First-principles data

Crystal & Symmetry & System & Theory & Remark & Result & expt. \\
\hline
Ca2RuNiGe2 & P-4m2 & - & HSE & - & lowest zone-center optical phonon frequency (negative if imaginary) 136.9 cm^-1 & - \\
SOBr2 & P21/m & - & PBEsol+D3 & doubtful: it relaxed to a cell whose proportions differ from the given one's by over 8%; without LO-TO splitting & maximum zone-center phonon frequency (no LO-TO splitting) 1169 cm^-1 & - \\
ordered Sc$_{0.4}$Ga$_{0.6}$N & Imm2 & - & GGA-PBEsol & - & cell volume per atom 12.5 Å³/atom & - \\
Sc$_{2}$S$_{3}$ & R-3c & - & PET-OMAD-S (machine-learned potential) & without LO-TO splitting & maximum zone-center phonon frequency (no LO-TO splitting) 344 cm^-1 & - \\
Y$_{2}$ZrScP$_{2}$ & Immm & - & OFR2 & - & cell volume per atom 20.4 Å³/atom & - \\
Zr$_{5}$Co & P4/mmm & on the lattice of Ti5Co & r²SCAN & - & mean density of states in a window of roughly ±0.2 eV centred on E$_{F}$ 0.825 states/eV per atom & - \\
BaAgGe & P4/nmm & - & GGA-PBEsol & - & calculated E$_{g}$ 0.00 eV & - \\
LaPtZn & P-6m2 & - & GGA-PBEsol & - & lowest zone-center optical phonon frequency (negative if imaginary) 74.30 cm^-1 & - \\
NiAu$_{3}$In$_{2}$ & P-3m1 & - & GGA-PBEsol & - & cell volume per atom 17.2 Å³/atom & - \\
Sc3In2AlN6 & Amm2 & - & r²SCAN & - & cell volume per atom 11.4 Å³/atom & - \\
TiAg & Pmma & - & r2SCAN+SOC & - & magnetic moment per atom 0.65 μ_B/atom & - \\
ZrNbMoCu & F-43m & on the lattice of ZrNbMoIr & GGA-PBEsol & - & intrinsic resistivity at 300 K 28.4 uOhm cm & - \\
InGaSbP & Cm & - & PET-OMat-S+D3(BJ) (machine-learned potential) & - & E$_{f}$ -0.12 eV per atom & - \\
CoPtCu$_{2}$ & C2/m & - & HSE & - & magnetic moment per atom 0.50 μ_B/atom & - \\
VCo$_{2}$Al & Fm-3m & - & r2SCAN+rVV10 & - & magnetic moment per atom 0.50 μ_B/atom & saturation moment per atom 0.412 μB (L2_1/B2, partial B2 disorder) \\
HfWN$_{2}$ & P-6m2 & - & r²SCAN & - & mean density of states in a window of roughly ±0.4 eV centred on E$_{F}$ 0.396 states/eV per atom & - \\